Compound	Symmetry	System	Method	Remark	Result
splitting of Mo(C6H6)(CO)3* into Mo(CO)3* and C6H6* on the (110) face of molybdenum with preadsorbed oxygen at 11.4 × 10¹⁴ cm⁻²	-	1.75 nm² surface supercell	RPBE//rev-vdW-DF2	the layer rearranges into a higher form than its reference, and a lower one may exist; the layer has a lower arrangement that the search missed; the surface itself rearranges; only an estimate, as no saddle converged	reverse barrier height, E_b,rev, from products at infinite separation on the surface 2.25 eV
the gas-phase reaction Hf(CH3)2Cp2 + cyclo[CH2SiH2CH2SiH2] → Hf(CH2SiH2CH2SiH2CH3)(CH3)Cp2	-	second reactant: a molecular model of a carbosilane ring of two Si; surface modeled: a low-k organosilicate	PW6B95-D3(BJ)//ωB97X-D3(BJ)	not checked against measurements	enthalpy change of the reaction at 298 K -106.2 kJ/mol
intermediate of the gas-phase ligand exchange Cu(iPr-amd) + AlH3 → CuH + AlH2(iPr-amd)	-	singlet, with both the old and the new bonds; iPr-amd: N,N'-diisopropylacetamidinate	PW6B95-D3(BJ)//ωB97X-D3(BJ)	not checked against measurements	relative enthalpy at 298 K (vs. separated reactants) -275.2 kJ/mol
otherwise adsorbate-free Si(001) 2×1 surface with one C atom in the subsurface directly under the adsorption site	-	reaction BH2* → BH* + H* (decomposition of an adsorbed fragment; the group's H moves to a surface Si atom that is three or more bonds from its site, and its B atom bonds to a surface Si atom that is two bonds from its site) at the two atoms of one dimer (Si-BH2 and Si-H), surface cell area 2.36 nm²	transition-state theory on r²SCAN+rVV10	this method missed its lab check on barriers; the surface rearranged as it relaxed	log10 of k in 1/s for the activated step at a temperature of 400 °C 6.6; log10 of k in 1/s for the activated step at a temperature of 600 °C 8.0; log10 of k in 1/s for the activated step at a temperature of 800 °C 8.9; log10 of k in 1/s for the activated step at a temperature of 1000 °C 9.5
substitutional fluorine impurity (F_O) in amorphous InGaZnO4	-	O site originally coordinated by Ga (1.92 Å) and three Zn (1.94, 1.99 and 2.06 Å)	HSE06 (relaxed in HSE06)	a learned potential made the glass; not checked against measurements; one site in one model	energy of the oxygen vacancy filling reaction with half a molecule of F2 (defect charge 0 unfilled and +1 filled, Fermi level at the conduction band minimum, negative if favoured) -4.26 eV; energy of the oxygen vacancy filling reaction with half a molecule of F2 (defect charge +2 unfilled and +1 filled, Fermi level at the conduction band minimum, negative if favoured) -4.82 eV
the gas-phase ion-pair formation e⁻ + AlMe2(OSiMe3) → AlMe2⁺ + OSiMe3⁻ + e⁻	-	-	PBE0-D3(BJ)//ωB97X-D3(BJ)	not checked against measurements	thermodynamic threshold (T = 0 K) 9.06 eV
wurtzite-type AlN with beryllium substituted on 8.33% and tin on 8.33% of the cation sites	-	zero stress, single Al40Be4Sn4N48 SQS, monodomain state	DFT-PBEsol	the same calculation in r2SCAN+rVV10 missed its lab check	d33 6.9 pm/V; d31 -2.8 pm/V; d15 -3.3 pm/V; thin-film piezoelectric coefficient d33,f along c, substrate-clamped 5.08 pm/V
hydroxylated monoclinic HfO2(-111), with 2.3 terminal OH and 2.3 bridging OH per nm²	-	band of the torsion of OH bonded to Hf (mixed with the Hf-O stretch of OH bonded to Hf; 4 modes per cell) at the reacting site before the step O-H* + HfI4 → O-HfI3* + HI, 1.3 nm² cell	DFT-PBEsol	not checked against measurements; less sure, as it couples to atoms that were held; rough, from few k-points	in-plane IR intensity per cell (x + y) 320 km/mol
Ag in hcp Ru at the symmetric tilt grain boundary with boundary plane (11-21) and rotation axis [1-100]	-	one solute per 0.84 nm² of GB, occupying the Ru site that is most compressed	DFT-r2SCAN	this method missed its lab check	segregation energy relative to a substitutional site in bulk Ru (negative = favorable segregation) -0.21 eV
amorphous Ga-Zn oxide (Ga:Zn = 1:1)	-	Ga atom (neighbours O at 1.83, 1.88, 1.94 and 2.08 Å; nearest metal Ga at 2.72 Å; 1.84 Å from the defect) at an O vacancy (charge +1; the missing O was bonded to 2 Ga and 1 Zn; nearest metals Ga at 1.6 Å, Ga at 1.8 Å, Zn at 2.5 Å, Ga at 3.0 Å and Zn at 3.3 Å)	HSE06 on r²SCAN geometries	not checked against measurements; a learned potential made the glass; this method's Ga and In couplings were 30 to 70% too small in two measured radicals; the isotropic part lacks core polarization; this form is never the stable one in HSE06	⁶⁹Ga isotropic HFC constant 398 MHz; principal ⁶⁹Ga hyperfine coupling constant of smallest magnitude 359 MHz; intermediate-magnitude ⁶⁹Ga A-tensor principal component 364 MHz; principal ⁶⁹Ga HFCC (largest in magnitude) 472 MHz
CN* dissociation to C* and N* on CoSi2(111) terminated by Si	-	-	optB88-vdW//rev-vdW-DF2	not checked against measurements; the surface itself rearranges	reaction energy for separately adsorbed reactants and products 1.55 eV
single Al atom on Se-deficient freestanding monolayer InSe, one Se atom removed from the top surface	-	-	HSE06+rVV10 on r²SCAN+rVV10 geometries	the same calculation in r2SCAN+rVV10 missed its lab check	E_TS (through-sheet penetration, free atom = 0) -1.05 eV; E_TS for penetration vs. adatom on the pristine sheet 0.09 eV
wurtzite GaN	P63mc	interstitial W, in its lowest form at each charge	DFT-HSE06	not checked against measurements	defect level E(+3/+2) − E_v, hydrostatic strain with ΔV/V₀ = -1.5% 1.717 eV; defect level E(+3/+2) − E_v, hydrostatic strain with ΔV/V₀ = +1.5% 1.669 eV; thermodynamic transition level ε(+3/+2) relative to the valence band maximum under +2% biaxial strain in the (001) plane 1.915 eV; (+3/+2) charge transition level above the VBM at -1% strain under uniaxial stress along [100], most favorable defect orientation 1.573 eV; (+3/+2) charge transition level above the VBM at +1% strain under uniaxial stress along [100], most favorable defect orientation 1.702 eV
SiO2-on-Si(001) system compressed by 1.5% along both in-plane axes	-	Si atom (bonded to 3 O at 1.61 to 1.63 Å and 1 Si at 2.32 Å; 0.5 Å into the Si from the interface) in a stack	PBEsol ΔSCF on HSE06 geometries	atoms' shifts narrowly missed their lab check; one small model of the interface; the frozen core made Si's shifts 12% too large in test molecules	Si 2p core-level shift with respect to the mean binding energy in the silicon interior 2.03 eV; initial-state contribution to the Si 2p core-level shift relative to the mean line inside the Si 0.90 eV; Si 2p final-state shift vs. the mean BE inside the Si layer 1.13 eV
Pd2CaP2	I4/mmm	-	r²SCAN + Boltzmann transport	this method missed its lab check	ρ_ph along the a axis at 373 K 40.0 uOhm cm; phonon-limited electrical resistivity along c at 373 K 15.1 uOhm cm; ρ_ph,avg at 373 K (average over directions) 25.8 uOhm cm
clean InP(001)-2×4 with mixed dimers	-	reaction Sb(CH3)3(g) → Sb(CH3)2* + CH3* (dissociative adsorption; Sb(CH3)2 goes to the In atom and CH3 to the P atom) at the two atoms of one dimer (bare In and bare P), 2.77 nm² cell	transition-state theory on r²SCAN+rVV10	this method missed its lab check on barriers	log10 of the reaction rate per free site in s⁻¹ from the gas at 1 Torr and 400 °C -11.3; log10 of the reaction rate per free site in s⁻¹ from the gas at 1 Torr and 550 °C -8.8; log10 of the reaction rate per free site in s⁻¹ from the gas at 1 Torr and 700 °C -7.1; log10 of the surface reaction rate constant in s⁻¹, starting from the adsorbed state, at 400 °C -5.4; log10 of the surface reaction rate constant in s⁻¹, starting from the adsorbed state, at 550 °C -2.0; log10 of the surface reaction rate constant in s⁻¹, starting from the adsorbed state, at 700 °C 0.3